[HSE06 on r2SCAN geometries] amorphous Ga2O3, Ga atom (bonded to 4 O; to 5 O without the defect; 2.10 Å from the defect) at an O vacancy (charge 0; the missing O was bonded to 3 Ga; nearest metals Ga at 2.1 Å, Ga at 2.1 Å, Ga at 2.3 Å, Ga at 3.0 Å and Ga at 3.2 Å) (remark: such values missed their lab check; a learned potential made the glass): quadrupole coupling C_Q of ⁷¹Ga = 17.0 MHz
[LAK on r2SCAN geometries] a-GaZnO (Ga:Zn = 1:1), Ga atom (with a share of the trapped electrons; neighbours O at 1.85, 1.96 and 2.06 Å; nearest metal Ga at 2.49 Å; 1.22 Å from the defect) at an O vacancy (charge 0; the missing O was bonded to 2 Ga and 2 Zn; nearest metals Ga at 1.2 Å, Ga at 1.6 Å, Zn at 2.4 Å, Zn at 2.4 Å and Zn at 3.4 Å) (remark: such values missed their lab check; a learned potential made the glass; the sign means little, as η is near 1): quadrupole coupling C_Q of ⁷¹Ga = 24.5 MHz, field-gradient asymmetry η = 0.98
[LAK on r2SCAN geometries] a-In–Ga–Zn–O with cation ratio In:Ga:Zn = 2:1:2, Ga atom (bonded to 4 O; to 5 O without the defect; 3.35 Å from the defect) at an O vacancy with one H 3.2 Å away (charge -1; as H on metal; the missing O was bonded to 1 In, 1 Ga and 2 Zn; the metals nearest to the vacant site are Ga at 1.5 Å, In at 1.9 Å, Zn at 2.2 Å, In at 3.0 Å and In at 3.6 Å) (remark: such values missed their lab check; a learned potential made the glass; metals trap two of the electrons, and in HSE06 such forms are almost never as stable as charge +1): quadrupole coupling C_Q of ⁷¹Ga = -20.8 MHz
[HSE06 on r2SCAN geometries] a-GaZnO (Ga:Zn = 2:1), Ga atom (bonded to 5 O; 3.35 Å from the defect) at interstitial H (charge -1; as a hydroxyl; nearest metals Ga at 2.4 Å, Zn at 2.4 Å, Zn at 2.5 Å, Ga at 3.0 Å and Ga at 3.4 Å) (remark: such values missed their lab check; a learned potential made the glass; metals trap two of the electrons; includes a lasting rearrangement of the glass; the sign means little, as η is near 1): quadrupole coupling C_Q of ⁷¹Ga = 20.9 MHz
[LAK on r2SCAN geometries] a-In–Ga–Zn–O with cation ratio In:Ga:Zn = 2:1:3, Ga atom (bonded to 4 O; 3.38 Å from the defect) at an O vacancy with one H 2.2 Å away (charge -1; as H on metal; the missing O was bonded to 1 Ga and 2 Zn; the metals nearest to the vacant site are In at 1.6 Å, In at 1.8 Å, Ga at 2.5 Å, Zn at 2.6 Å and Zn at 3.2 Å) (remark: such values missed their lab check; a learned potential made the glass; the structure isn't a minimum in HSE06; metals trap two of the electrons, and in HSE06 such forms are almost never as stable as charge +1; includes a lasting rearrangement of the glass): quadrupole coupling C_Q of ⁷¹Ga = 7.6 MHz
[LAK on r2SCAN geometries] a-InGaO (In:Ga = 1:2), Ga atom (bonded to 5 O and 1 H; to 5 O without the defect; 2.11 Å from the defect) at an O vacancy with one H 4.3 Å away (charge +1; as H on metal; the missing O was bonded to 1 In and 2 Ga; the metals nearest to the vacant site are Ga at 1.9 Å, In at 2.0 Å, Ga at 2.3 Å, In at 2.9 Å and Ga at 3.5 Å) (remark: such values missed their lab check; a learned potential made the glass): quadrupole coupling C_Q of ⁷¹Ga = -20.2 MHz
[LAK on r2SCAN geometries] amorphous In-Ga-Zn oxide (In:Ga:Zn = 3:2:1), Ga atom (bonded to 6 O; to 5 O without the defect; 3.58 Å from the defect) at an O vacancy with one H 6.8 Å away (charge +1; as H on metal; the missing O was bonded to 2 In, 1 Ga and 1 Zn; the metals nearest to the vacant site are Zn at 1.9 Å, In at 1.9 Å, Ga at 2.3 Å, In at 2.5 Å and In at 3.4 Å) (remark: such values missed their lab check; a learned potential made the glass; includes a lasting rearrangement of the glass): quadrupole coupling C_Q of ⁷¹Ga = -10.9 MHz
[r2SCAN meta-GGA] amorphous In-Ga oxide (In:Ga = 2:1), Ga atom (bonded to 5 O at 1.87 to 2.02 Å), defect-free, quenched sample 8 (remark: such values missed their lab check; a learned potential made the glass): quadrupole coupling C_Q of ⁷¹Ga = -10.7 MHz, field-gradient asymmetry η = 0.07
[HSE06 on r2SCAN geometries] amorphous In-Ga-Zn oxide (In:Ga:Zn = 2:1:1), Ga atom (bonded to 4 O; 3.58 Å from the defect) at an O vacancy holding one H (charge -1; as H on metal; the missing O was bonded to 1 In, 1 Ga and 1 Zn; nearest metals Ga at 1.5 Å, In at 1.9 Å, Zn at 2.4 Å, Ga at 3.4 Å and Ga at 3.6 Å) (remark: such values missed their lab check; a learned potential made the glass; it may ionize in a larger cell; metals trap two of the electrons, and in HSE06 such forms are almost never as stable as charge +1; the sign means little, as η is near 1): quadrupole coupling C_Q of ⁷¹Ga = -9.2 MHz
[LAK on r2SCAN geometries] a-In–Ga–Zn–O with cation ratio In:Ga:Zn = 1:4:1, Ga atom (bonded to 4 O; to 5 O without the defect; 3.85 Å from the defect) at an O vacancy (charge +2; the missing O was bonded to 2 Ga and 2 Zn; nearest metals Ga at 2.0 Å, Zn at 2.4 Å, Ga at 2.8 Å, Zn at 2.9 Å and Zn at 3.3 Å) (remark: such values missed their lab check; a learned potential made the glass): quadrupole coupling C_Q of ⁷¹Ga = 18.7 MHz
[r2SCAN meta-GGA] a-In–Ga–Zn–O with cation ratio In:Ga:Zn = 2:3:1, Ga atom (bonded to 4 O; 3.85 Å from the defect) at an O vacancy (charge 0; the missing O was bonded to 2 In, 1 Ga and 1 Zn; nearest metals In at 1.9 Å, Ga at 2.2 Å, Zn at 2.4 Å, In at 2.8 Å and Ga at 3.5 Å) (remark: such values missed their lab check; a learned potential made the glass): quadrupole coupling C_Q of ⁷¹Ga = -15.8 MHz, field-gradient asymmetry η = 0.37
[HSE06 on r2SCAN geometries] a-InGaO (In:Ga = 1:1), Ga atom (bonded to 5 O at 1.89 to 2.19 Å), sample 8, generated by quenching, no defect introduced (remark: such values missed their lab check; a learned potential made the glass): quadrupole coupling C_Q of ⁷¹Ga = -20.8 MHz
[HSE06 on r2SCAN geometries] non-crystalline InGaZnO4 formed by cooling at 3 kelvin per picosecond, Ga atom (bonded to 4 O; 3.64 Å from the defect) at an O vacancy (charge 0; the missing O was bonded to 1 In, 1 Ga and 1 Zn; nearest metals Ga at 1.6 Å, Zn at 1.6 Å, In at 1.9 Å, Ga at 3.5 Å and Ga at 3.6 Å) (remark: such values missed their lab check; a learned potential made the glass): quadrupole coupling C_Q of ⁷¹Ga = 13.2 MHz
[HSE06 on r2SCAN geometries] amorphous Ga-Zn oxide (Ga:Zn = 5:1), Ga atom (bonded to 5 O; 3.70 Å from the defect) at an O vacancy holding one H (charge -1; as H on metal; the missing O was bonded to 3 Ga and 1 Zn; nearest metals Ga at 1.6 Å, Ga at 1.7 Å, Ga at 2.3 Å, Zn at 2.6 Å and Ga at 3.4 Å) (remark: such values missed their lab check; a learned potential made the glass; metals trap two of the electrons): quadrupole coupling C_Q of ⁷¹Ga = 21.2 MHz
[HSE06 on r2SCAN geometries] a-InGaO (In:Ga = 1:5), Ga atom (bonded to 5 O; to 4 O without the defect; 2.75 Å from the defect) at interstitial H (charge -1; as a hydroxyl; nearest metals Ga at 2.6 Å, Ga at 2.7 Å, Ga at 2.8 Å, Ga at 2.9 Å and Ga at 3.0 Å) (remark: such values missed their lab check; a learned potential made the glass; metals trap two of the electrons, and in HSE06 such forms are almost never as stable as charge +1; includes a lasting rearrangement of the glass): quadrupole coupling C_Q of ⁷¹Ga = -22.2 MHz
[r2SCAN meta-GGA] a-In–Ga–Zn–O with cation ratio In:Ga:Zn = 1:3:2, Ga atom (bonded to 4 O; 3.55 Å from the defect) at an O vacancy (charge +2; the missing O was bonded to 1 In, 1 Ga and 2 Zn; nearest metals Ga at 1.9 Å, Zn at 2.3 Å, Zn at 2.3 Å, In at 2.8 Å and Zn at 3.4 Å) (remark: such values missed their lab check; a learned potential made the glass): quadrupole coupling C_Q of ⁷¹Ga = -13.8 MHz, field-gradient asymmetry η = 0.86
[r2SCAN meta-GGA] a-In–Ga–Zn–O with cation ratio In:Ga:Zn = 4:1:1, Ga atom (bonded to 5 O; 2.47 Å from the defect) at an O vacancy holding two H (charge 0; as two H on metals; the missing O was bonded to 3 In and 1 Zn; nearest metals In at 2.2 Å, Zn at 2.2 Å, In at 2.3 Å, In at 2.5 Å and Ga at 3.2 Å) (remark: such values missed their lab check; a learned potential made the glass): quadrupole coupling C_Q of ⁷¹Ga = 20.2 MHz, field-gradient asymmetry η = 0.15
[r2SCAN meta-GGA] a-In–Ga–Zn–O with cation ratio In:Ga:Zn = 1:2:1, Ga atom (bonded to 4 O at 1.81 to 1.86 Å), sample 5, generated by quenching, no defect introduced (remark: such values missed their lab check; a learned potential made the glass): quadrupole coupling C_Q of ⁷¹Ga = -10.4 MHz, field-gradient asymmetry η = 0.79
[LAK on r2SCAN geometries] amorphous Ga-Zn oxide (Ga:Zn = 1:5), Ga atom (with a share of the trapped electrons; neighbours O at 1.91, 1.98 and 1.99 Å; nearest metal Zn at 2.44 Å; 1.62 Å from the defect) at an O vacancy holding one H (charge -1; as H on metal; the missing O was bonded to 1 Ga and 3 Zn; nearest metals Ga at 1.6 Å, Zn at 1.8 Å, Zn at 2.1 Å, Zn at 2.7 Å and Ga at 3.2 Å) (remark: such values missed their lab check; a learned potential made the glass; metals trap two of the electrons, and in HSE06 such forms are almost never as stable as charge +1): quadrupole coupling C_Q of ⁷¹Ga = -29.0 MHz, field-gradient asymmetry η = 0.67